DFT-r2SCAN gives strontium yttrium ruthenate (Sr2YRuO6) (No. 225) a Vzz at the Ru nucleus of -0.179 ×10²¹ V/m², a ruthenium electric field gradient (EFG) asymmetry parameter of 0.00, a Ru quadrupolar coupling constant CQ (absolute value) of 1.99 MHz, a frequency of the uppermost Ru NQR line of 0.598 MHz, a Vzz at the O nucleus of 4.09 ×10²¹ V/m² and an oxygen electric field gradient (EFG) asymmetry parameter of 0.06.